Calculated properties

## ZrOs2 (P63/mmc), +2.4% biaxial strain in the (0001) plane
WC results
average DOS within approximately ±0.4 eV of the Fermi level: 0.959 states/eV per atom

## ZrPt6Si6 (P6/mmm), P = 10 GPa
DFT (PBE) results
remark: doubtful
average DOS within approximately ±0.4 eV of the Fermi level: 0.451 states/eV per atom

## W2Ta2Se7Te (Pm)
SCAN results
average DOS within approximately ±0.4 eV of the Fermi level: 0.407 states/eV per atom

## Hf3MoN4 (Pmn21)
DFT (PBE) results
average DOS within approximately ±0.4 eV of the Fermi level: 0.381 states/eV per atom